Calculated properties

compound, symmetry, method, E_f [eV atom⁻¹]
Zr2PdH2, #139, DFT-r2SCAN, -0.6
double perovskite K2NaAlH6, -, DFT-r2SCAN, -0.3
RbTlCl2, #123, r2SCAN+rVV10, -1.7
NaCoO2, P63/mmc, r2SCAN+U, -1.5
Na6SnO5, #107, DFT-HSE06, -1.5
strontium selenogallate, #66, DFT-r2SCAN, -1.2
TiTc3, #225, DFT-PBE, -0.2
LiAl(CN2)2, #58, r2SCAN+D4, -0.7
Ca2CuFeO6, #148, r2SCAN+U, -1.9
SrCa2Cl6, #162, r2SCAN+rVV10, -2.8
Ga2Si5N8, #6, DFT-r2SCAN, -0.9
MgPdAl, P-62m, DFT-r2SCAN, -0.6